crystal	symmetry	theory	result
TaRh2Zn	Fm-3m	r2SCAN	mean atoms-in-molecules (AIM) charge on Ta 1.51 e; mean atoms-in-molecules (AIM) charge on Rh -0.91 e; mean atoms-in-molecules (AIM) charge on Zn 0.31 e
MgCrV(PO4)2F2	P1, No. 1	r2SCAN+U	mean atoms-in-molecules (AIM) charge on Mg 1.78 e; mean atoms-in-molecules (AIM) charge on Cr 2.03 e; mean atoms-in-molecules (AIM) charge on V 2.06 e; mean atoms-in-molecules (AIM) charge on P 3.89 e; mean atoms-in-molecules (AIM) charge on O -1.52 e; mean atoms-in-molecules (AIM) charge on F -0.76 e
HfV2B4	Immm	r2SCAN	mean atoms-in-molecules (AIM) charge on Hf 1.70 e; mean atoms-in-molecules (AIM) charge on V 1.11 e; mean atoms-in-molecules (AIM) charge on B -0.98 e
MgNiF4	Cmmm, No. 65	r2SCAN+U	mean atoms-in-molecules (AIM) charge on Mg 1.80 e; mean atoms-in-molecules (AIM) charge on Ni 1.51 e; mean atoms-in-molecules (AIM) charge on F -0.83 e
Tl3Co2Br8	P-1, No. 2	r2SCAN+U+rVV10	mean atoms-in-molecules (AIM) charge on Tl 0.76 e; mean atoms-in-molecules (AIM) charge on Co 1.08 e; mean atoms-in-molecules (AIM) charge on Br -0.56 e
Li(H2S)(SH)	C2/m, No. 12	r2SCAN+rVV10	mean atoms-in-molecules (AIM) charge on Li 0.88 e; mean atoms-in-molecules (AIM) charge on H 0.08 e; mean atoms-in-molecules (AIM) charge on S -0.56 e
CrFeSi	Cmmm, No. 65	r2SCAN	mean atoms-in-molecules (AIM) charge on Cr 0.39 e; mean atoms-in-molecules (AIM) charge on Fe -0.41 e; mean atoms-in-molecules (AIM) charge on Si 0.02 e
Hf3Fe2Ag	P4/mmm, No. 123	r2SCAN	mean atoms-in-molecules (AIM) charge on Hf 1.26 e; mean atoms-in-molecules (AIM) charge on Fe -1.34 e; mean atoms-in-molecules (AIM) charge on Ag -1.08 e
Y2Pt4Zn3Al	P-4m2	r2SCAN	mean atoms-in-molecules (AIM) charge on Y 1.87 e; mean atoms-in-molecules (AIM) charge on Pt -1.58 e; mean atoms-in-molecules (AIM) charge on Zn 0.24 e; mean atoms-in-molecules (AIM) charge on Al 1.87 e
Ca2TaWO6	P21/c	r2SCAN+U	mean atoms-in-molecules (AIM) charge on Ca 1.60 e; mean atoms-in-molecules (AIM) charge on Ta 2.97 e; mean atoms-in-molecules (AIM) charge on W 2.06 e; mean atoms-in-molecules (AIM) charge on O -1.37 e
Au3In3Sb	R-3, No. 148	r2SCAN	mean atoms-in-molecules (AIM) charge on Au -0.81 e; mean atoms-in-molecules (AIM) charge on In 0.71 e; mean atoms-in-molecules (AIM) charge on Sb 0.30 e
Na2W4O13	C2/m, No. 12	r2SCAN	mean atoms-in-molecules (AIM) charge on Na 0.91 e; mean atoms-in-molecules (AIM) charge on W 3.15 e; mean atoms-in-molecules (AIM) charge on O -1.11 e
Y5SbTe5	C2/m, No. 12	r2SCAN+rVV10	mean atoms-in-molecules (AIM) charge on Y 1.75 e; mean atoms-in-molecules (AIM) charge on Sb -1.88 e; mean atoms-in-molecules (AIM) charge on Te -1.37 e
LiBaNb2O6F	I-4m2, No. 119	r2SCAN	mean atoms-in-molecules (AIM) charge on Li 0.92 e; mean atoms-in-molecules (AIM) charge on Ba 1.65 e; mean atoms-in-molecules (AIM) charge on Nb 2.81 e; mean atoms-in-molecules (AIM) charge on O -1.22 e; mean atoms-in-molecules (AIM) charge on F -0.86 e
Th4SiPTe2	P2/m, No. 10	r2SCAN+rVV10	mean atoms-in-molecules (AIM) charge on Th 1.68 e; mean atoms-in-molecules (AIM) charge on Si -2.03 e; mean atoms-in-molecules (AIM) charge on P -2.05 e; mean atoms-in-molecules (AIM) charge on Te -1.32 e
LiMoP2O7	P2_1, No. 4	r2SCAN+U	mean atoms-in-molecules (AIM) charge on Li 0.92 e; mean atoms-in-molecules (AIM) charge on Mo 2.12 e; mean atoms-in-molecules (AIM) charge on P 3.89 e; mean atoms-in-molecules (AIM) charge on O -1.55 e
C15 Laves phase BaPd2	Fd-3m	r2SCAN	mean atoms-in-molecules (AIM) charge on Ba 1.16 e; mean atoms-in-molecules (AIM) charge on Pd -0.58 e
Ca2Ga	Pnma, No. 62	r2SCAN	mean atoms-in-molecules (AIM) charge on Ca 1.25 e; mean atoms-in-molecules (AIM) charge on Ga -2.49 e
CsRb3Au6S5	P31m, No. 157	r2SCAN+rVV10	mean atoms-in-molecules (AIM) charge on Cs 0.82 e; mean atoms-in-molecules (AIM) charge on Rb 0.83 e; mean atoms-in-molecules (AIM) charge on Au -0.02 e; mean atoms-in-molecules (AIM) charge on S -0.63 e
SrPd2Al2	P4/nmm	r2SCAN	mean atoms-in-molecules (AIM) charge on Sr 1.39 e; mean atoms-in-molecules (AIM) charge on Pd -2.09 e; mean atoms-in-molecules (AIM) charge on Al 1.39 e
C5H3Cl2HgI2N	C2/c, No. 15	r2SCAN+rVV10	mean atoms-in-molecules (AIM) charge on Hg 0.52 e; mean atoms-in-molecules (AIM) charge on C 0.28 e; mean atoms-in-molecules (AIM) charge on N -1.31 e; mean atoms-in-molecules (AIM) charge on H 0.12 e; mean atoms-in-molecules (AIM) charge on I -0.28 e; mean atoms-in-molecules (AIM) charge on Cl -0.21 e
SrMg2PtIn	I4mm, No. 107	r2SCAN	mean atoms-in-molecules (AIM) charge on Sr 1.38 e; mean atoms-in-molecules (AIM) charge on Mg 1.41 e; mean atoms-in-molecules (AIM) charge on Pt -2.69 e; mean atoms-in-molecules (AIM) charge on In -1.51 e
CuAg4Ga4	I4/mmm, No. 139	r2SCAN	mean atoms-in-molecules (AIM) charge on Cu 0.10 e; mean atoms-in-molecules (AIM) charge on Ag -0.14 e; mean atoms-in-molecules (AIM) charge on Ga 0.12 e
CaNiAs	I41md	r2SCAN	mean atoms-in-molecules (AIM) charge on Ca 1.41 e; mean atoms-in-molecules (AIM) charge on Ni -0.35 e; mean atoms-in-molecules (AIM) charge on As -1.06 e